DFT results

With r²SCAN+rVV10, we obtain for Ca<sub>4</sub>YO(BO<sub>3</sub>)<sub>3</sub> (space group No. 8) a theoretical energy gap of 5.12 eV.